1. Sc3Cu2Si4 in C2/m: SevenNet-l3i5 (machine-learned potential) G_VRH 43.80 GPa, E_VRH 116.1 GPa, Poisson's ratio (Hill) 0.325, polycrystalline longitudinal elastic wave velocity v_l 6.259 km/s, transverse wave speed c_T in a polycrystalline solid 3.186 km/s, elastic-constant Debye temperature T_D 421.8 K
2. Pu2Rh2In in P4/mbm, +2.4% uniaxial strain along [100]: GGA-PBEsol electronic DOS in a window of about ±0.2 eV centered on the Fermi energy 2.722 states/eV per atom, spin polarization around the Fermi energy 82.52 %, maximum atom-resolved spin moment 4.565 Bohr magnetons, total energy per atom referenced to zero strain 2.471 meV per atom, longitudinal stress in uniaxial tension (+) or compression (−) 1.657 GPa
3. Ge2 Mg1 S1 Se2 in P-3m1: r²SCAN frequency of the lowest Γ-point optical mode (negative values denote imaginary frequencies) -72.25 cm^-1
4. Br1 Cl3 Ga1 Na1 in Cm, uniaxial [010] strain of -3.6%, laterally clamped: GGA-PBEsol (remark: doubtful) orientationally averaged effective hole mass (harmonic average) 1.815 m_0